Calculated properties

eta2-AlCu (C2/m) / DFT (r2SCAN) / lattice parameter a: 11.98 Å / b-axis lattice constant: 4.062 Å / lattice parameter c: 6.853 Å / β angle of the conventional unit cell: 124.9 degrees